Calculated properties

Within r2SCAN meta-GGA, the Σ3 (111)[1-10] symmetric tilt grain boundary in CsCl-type IrAl (remark: not checked against measurements) is found to have a work of separation of 3.53 J/m².

Within r2SCAN meta-GGA, the asymmetric Σ11 (77-1)/(-5-57) [1-10] tilt grain boundary in face-centered cubic silver (remark: not checked against measurements; a lower structure may exist; the work of separation may be too high; may not be converged; may depend on the cell's size) is found to have a work of separation of 1.63 J/m².

the Σ3 [1-10] asymmetric tilt grain boundary with boundary planes (110) and (114) in bcc W was studied in DFT (PBEsol) (remark: not checked against measurements), where its work of separation equals 5.63 J/m².

Within r2SCAN meta-GGA, the Σ59 (7-13)[11-2] symmetrical tilt grain boundary in face-centered cubic gold (remark: not checked against measurements; a lower structure may exist) is found to have a work of separation of 1.74 J/m².

[1-210](10-13) STGB of hcp Ru was studied in r2SCAN meta-GGA (remark: not checked against measurements), where its work of separation equals 5.85 J/m².

Within RPBE, the Σ11 (332)[1-10] symmetric tilt grain boundary in bcc Mo (remark: not checked against measurements) is found to have a work of separation of 3.97 J/m².

the CsCl-type NiAl(110) / 6.9 N atoms per nm² / CsCl-type NiAl(110) junction (listed from the bottom up, close-packed rows parallel) was studied in r2SCAN meta-GGA (remark: this method missed its lab check; an idealized interface; a lower structure may exist), where its work of separation (at the weakest cut) equals 2.74 J/m².

Within RPBE, a (10-16) twin boundary in TaN with the WC structure (remark: not checked against measurements) is found to have a work of separation of 3.70 J/m².

the Σ85 (760)[001] symmetric tilt grain boundary in fcc Ir was studied in r2SCAN meta-GGA (remark: not checked against measurements; a lower structure may exist; the work of separation may be too high; may not be converged; may depend on the cell's size), where its work of separation equals 5.15 J/m².

Within DFT (PBEsol), the Σ3 (55-4)/(-1-18)[1-10] asymmetric tilt grain boundary in fcc Al (remark: not checked against measurements) is found to have a work of separation of 1.75 J/m².

Within DFT (PBEsol), the Σ29 (520)[001] symmetrical tilt grain boundary in face-centered cubic copper (remark: not checked against measurements) is found to have a work of separation of 2.93 J/m².

the Σ41 (540)[001] symmetric tilt grain boundary in CsCl-type RuAl was studied in r2SCAN meta-GGA (remark: not checked against measurements; a lower structure may exist; may depend on the cell's size), where its work of separation equals 3.70 J/m².

Sigma-3 (11-1)/(-1-15)[1-10] asymmetric tilt grain boundary in face-centered cubic Rh was studied in r2SCAN meta-GGA (remark: not checked against measurements), where its work of separation equals 3.72 J/m².

Within RPBE, the Σ29 (423)[11-2] symmetric tilt grain boundary in rock-salt TiN (remark: not checked against measurements) is found to have a work of separation of 2.39 J/m².

the (31-41) TB in WC (WC type) was studied in RPBE (remark: not checked against measurements), where its work of separation equals 3.96 J/m².

Within RPBE, the C11b WSi2 (213) twin boundary (remark: not checked against measurements) is found to have a work of separation of 3.68 J/m².

Within DFT (PBEsol), the Σ75 (7-51)[11-2] symmetric tilt grain boundary in fluorite CoSi2 (remark: not checked against measurements; may include another fault beside the boundary; a lower structure may exist; may depend on the cell's size) is found to have a work of separation of 3.05 J/m².

the Σ3 (110)/(114)[1-10] asymmetric tilt grain boundary in bcc Nb was studied in DFT (PBEsol) (remark: not checked against measurements), where its work of separation equals 3.86 J/m².

the (11-23) twin boundary in corundum Al2O3 was studied in r2SCAN meta-GGA (remark: not checked against measurements; the cut leaves faces that lie above the crystal's plain ones), where its work of separation equals 2.95 J/m².

Within r2SCAN meta-GGA, the [1-10](332) symmetric tilt grain boundary in C11b-type MoSi2 (remark: not checked against measurements) is found to have a work of separation of 3.01 J/m².

Within DFT (PBEsol), the (20-21)[1-210] symmetric tilt grain boundary in hcp Re (remark: not checked against measurements) is found to have a work of separation of 6.14 J/m².

the (11-28)[1-100] symmetric tilt grain boundary in hcp Zr was studied in r2SCAN meta-GGA (remark: not checked against measurements; r2SCAN puts another bulk phase lower; the work of separation may be too high; may not be converged; may depend on the cell's size; the boundary is a wide layer), where its work of separation equals 3.17 J/m².

the Σ3 (111)[1-10] symmetric tilt grain boundary in rock-salt TiC was studied in DFT (PBEsol) (remark: not checked against measurements), where its work of separation equals 9.85 J/m².

Within r2SCAN meta-GGA, the Σ7 (21-30) twin boundary in WC-type MoP (remark: not checked against measurements) is found to have a work of separation of 3.85 J/m².